Calculated properties

Q: What does PBEsol+DMFT give for tetragonal La2RhSe (P4/mmm)?
A: The maximum dynamically screened moment of a d shell in the paramagnetic state is 0.000 μ_B, the largest instantaneous d-electron local moment is 1.174 μ_B and the quasi-particle mass in units of the bare band mass is 1.017.

Q: What does PBEsol+DMFT give for antiperovskite Ni3ZnC?
A: The maximum dynamically screened moment of a d shell in the paramagnetic state is 0.087 μ_B, the largest instantaneous d-electron local moment is 1.020 μ_B and the quasi-particle mass in units of the bare band mass is 1.322.

Task: estimate the PBEsol+DMFT result for orthorhombic Mn5Ru (Cmmm).
Answer: maximum dynamically screened moment of a d shell in the paramagnetic state 1.015 μ_B, largest instantaneous d-electron local moment 2.307 μ_B and quasi-particle mass in units of the bare band mass 2.228

Q: What does PBEsol+DMFT give for Ni2AuSn2 (P3m1) (at 12 GPa)?
A: The maximum dynamically screened moment of a d shell in the paramagnetic state is 0.051 μ_B, the largest instantaneous d-electron local moment is 0.938 μ_B and the quasi-particle mass in units of the bare band mass is 1.164.

Q: What does PBEsol+DMFT give for tetragonal Zr4FePd (P4/mmm)?
A: The maximum dynamically screened moment of a d shell in the paramagnetic state is 0.768 μ_B, the largest instantaneous d-electron local moment is 1.852 μ_B and the quasi-particle mass in units of the bare band mass is 1.342.

Task: estimate the PBEsol+DMFT result for Hf3V3C5N (P4/mmm).
Answer: maximum dynamically screened moment of a d shell in the paramagnetic state 1.191 μ_B, largest instantaneous d-electron local moment 2.008 μ_B and quasi-particle mass in units of the bare band mass 1.928

Task: estimate the PBEsol+DMFT result for Ni3In (Pm-3m) (+2% uniaxial strain along [110]).
Answer: maximum dynamically screened moment of a d shell in the paramagnetic state 0.224 μ_B, largest instantaneous d-electron local moment 1.005 μ_B and quasi-particle mass in units of the bare band mass 1.925

Task: estimate the PBEsol+DMFT result for rhombohedral CuSiTe3 (R-3).
Answer: maximum dynamically screened moment of a d shell in the paramagnetic state 0.006 μ_B, largest instantaneous d-electron local moment 0.274 μ_B and quasi-particle mass in units of the bare band mass 1.000

Q: What does PBEsol+DMFT give for MoTeS4 (P2/m) (+3% biaxial strain in the (100) plane, other dimensions held)?
A: The maximum dynamically screened moment of a d shell in the paramagnetic state is 1.783 μ_B and the largest instantaneous d-electron local moment is 2.373 μ_B.

Task: estimate the PBEsol+DMFT result for tetragonal TiNbZn2 (P4/mmm).
Answer: maximum dynamically screened moment of a d shell in the paramagnetic state 0.213 μ_B, largest instantaneous d-electron local moment 1.769 μ_B and quasi-particle mass in units of the bare band mass 1.196

Task: estimate the PBEsol+DMFT result for Co3Ge (Pm-3m).
Answer: maximum dynamically screened moment of a d shell in the paramagnetic state 0.685 μ_B, largest instantaneous d-electron local moment 1.552 μ_B and quasi-particle mass in units of the bare band mass 2.207

Task: estimate the PBEsol+DMFT result for beta-NiMn (uniaxial [110] strain of +1.6%).
Answer: maximum dynamically screened moment of a d shell in the paramagnetic state 3.648 μ_B and largest instantaneous d-electron local moment 3.778 μ_B

Task: estimate the PBEsol+DMFT result for rhombohedral TlMnF6 (R-3).
Answer: maximum dynamically screened moment of a d shell in the paramagnetic state 3.871 μ_B and largest instantaneous d-electron local moment 3.923 μ_B

Q: What does PBEsol+DMFT give for hexagonal Nb4AuAlC2 (P-6m2)?
A: The maximum dynamically screened moment of a d shell in the paramagnetic state is 0.086 μ_B, the largest instantaneous d-electron local moment is 1.698 μ_B and the quasi-particle mass in units of the bare band mass is 1.079.

Task: estimate the PBEsol+DMFT result for tetragonal TaNbMo2 (P4/mmm).
Answer: maximum dynamically screened moment of a d shell in the paramagnetic state 0.055 μ_B, largest instantaneous d-electron local moment 1.742 μ_B and quasi-particle mass in units of the bare band mass 1.078

Task: estimate the PBEsol+DMFT result for Ta2MoCN2 (Pm).
Answer: maximum dynamically screened moment of a d shell in the paramagnetic state 0.061 μ_B, largest instantaneous d-electron local moment 1.691 μ_B and quasi-particle mass in units of the bare band mass 1.049

Q: What does PBEsol+DMFT give for tetragonal FeCo2AlC (P4/mmm) (-1% equibiaxial strain in (100))?
A: The maximum dynamically screened moment of a d shell in the paramagnetic state is 0.604 μ_B, the largest instantaneous d-electron local moment is 1.805 μ_B and the quasi-particle mass in units of the bare band mass is 1.843.

Q: What does PBEsol+DMFT give for tetragonal ZrTiAs (I4/mmm) (at a pressure of 5 GPa)?
A: The maximum dynamically screened moment of a d shell in the paramagnetic state is 0.175 μ_B, the largest instantaneous d-electron local moment is 1.641 μ_B and the quasi-particle mass in units of the bare band mass is 1.175.

Task: estimate the PBEsol+DMFT result for cubic HfFe5 (F-43m).
Answer: maximum dynamically screened moment of a d shell in the paramagnetic state 2.503 μ_B and largest instantaneous d-electron local moment 2.754 μ_B

Q: What does PBEsol+DMFT give for cubic Ni7Ge (Fm-3m) (under biaxial strain of +3.6% in the (001) plane, other dimensions fixed)?
A: The maximum dynamically screened moment of a d shell in the paramagnetic state is 0.340 μ_B, the largest instantaneous d-electron local moment is 1.050 μ_B and the quasi-particle mass in units of the bare band mass is 2.147.

Q: What does PBEsol+DMFT give for cubic VRhSb (F-43m)?
A: The maximum dynamically screened moment of a d shell in the paramagnetic state is 1.236 μ_B, the largest instantaneous d-electron local moment is 2.233 μ_B and the quasi-particle mass in units of the bare band mass is 2.151.

Task: estimate the PBEsol+DMFT result for orthorhombic MgZrTiO5 (Cmc2_1).
Answer: maximum dynamically screened moment of a d shell in the paramagnetic state 0.000 μ_B and largest instantaneous d-electron local moment 1.165 μ_B

Task: estimate the PBEsol+DMFT result for tetragonal HfRu2Si2 (I4/mmm).
Answer: maximum dynamically screened moment of a d shell in the paramagnetic state 0.013 μ_B, largest instantaneous d-electron local moment 1.411 μ_B and quasi-particle mass in units of the bare band mass 1.064

Task: estimate the PBEsol+DMFT result for hexagonal vanadium(IV) telluride (VTe2) (P-6m2) (+1% equibiaxial strain in (0001)).
Answer: maximum dynamically screened moment of a d shell in the paramagnetic state 0.824 μ_B, largest instantaneous d-electron local moment 2.017 μ_B and quasi-particle mass in units of the bare band mass 1.843